Calculated properties

According to r2SCAN+rVV10, Ba2CBi (space group Pbam) has an energy of formation of -0.71 eV/atom.

At the r²SCAN level, HfZr2O6 (311) (space group P21/c) shows a surface energy of 1.39 J/m2.

At the r²SCAN level, Cd2Al2C (space group R-3m) shows a volume of 15.7 Å³/atom.

At the r²SCAN level, Si2Sb2H7 (space group P-1) shows a net moment of 0.00 μB/atom.

According to r2SCANh, ordered AlSb0.25As0.75 (space group P-43m) has a volume of 24.3 Å³/atom.

At the r²SCAN level, CdSiN2 (space group Pna21) shows a density of 5.90 g/cm³, an energy above competing phases of 17 meV/atom and a cohesive energy of 4.56 eV/atom.

At the r²SCAN level, lead chromate (space group P21/c) shows a density of 6.09 g/cm³, an energy above competing phases of -92 meV/atom and a cohesive energy of 4.71 eV/atom. Measurements on it find a density of 6 g/cm³ (crocoite, monoclinic, given as specific gravity) and a cohesive energy of 2519.2 kJ/mol (298 K).

According to r2SCAN+rVV10, ordered Mg0.8Zn0.2O (space group I4/m) has a volume of 9.3 Å³/atom.